amorphous InGaZnO4, Zn atom (neighbours O at 1.97, 2.00, 2.05 and 2.11 Å; nearest metal In at 2.98 Å; 1.86 Å from the defect) at an O vacancy (charge +2; the missing O was bonded to 1 In, 1 Ga and 2 Zn; nearest metals Zn at 1.9 Å, Ga at 2.4 Å, Zn at 2.5 Å, In at 2.6 Å and Ga at 3.4 Å)
functional: LAK ΔSCF on r2SCAN geometries
remark: not checked against measurements; a learned potential made the glass; includes a lasting rearrangement of the glass; without the cell's charged background, about 0.2 eV higher per unit of positive charge
Zn 2p XPS binding energy shift vs. the mean over Zn atoms in the defect-free film: 0.57 eV